Simulation summary

LaAg$_{4}$In$_{8}$ (C2/m, monoclinic) by WC -> DOS near E$_{F}$ (about ±0.4 eV) 0.363 states/eV per atom
RuPt$_{2}$NiAl$_{4}$ (I4/mmm, tetragonal), Co$_{\mathrm{Ni}}$, 1 of 4 replaced by r2SCAN meta-GGA -> DOS near E$_{F}$ (about ±0.4 eV) 0.325 states/eV per atom